Task: estimate the HISS result for FeNaO6I (11-20) (No. 149) (7.5 Å film).
Answer: theoretical bandgap 0.4 eV